Simulation summary

crystal; theory; remark; result
amorphous (SiO2)0.71(K2O)0.194(P2O5)0.097; r2SCAN with HSE06's shift; a learned potential made the glass; "calculated Tauc gap 6.51 eV; refractive index at 633 nm 1.477"
amorphous (SnO2)0.7(ZnO)0.25(MgO)0.05; r2SCAN+rVV10; a learned potential made the glass; "density 6.358 g/cm³; Young's modulus 126 GPa; mean coordination of the cations 5.52; mean bond length 2.054 Å; formation energy -1.76 eV/atom"
amorphous As5Se75S20; r2SCAN with HSE06's shift; "a learned potential made the glass; this method failed a lab check: Tauc gap, between like materials"; calculated Tauc gap 1.56 eV
amorphous (La2O3)0.439(ZrO2)0.561; r2SCAN+rVV10; a learned potential made the glass; "density 6.047 g/cm³; Young's modulus 103 GPa; mean coordination of the cations 6.59; mean bond length 2.354 Å; formation energy -3.72 eV/atom"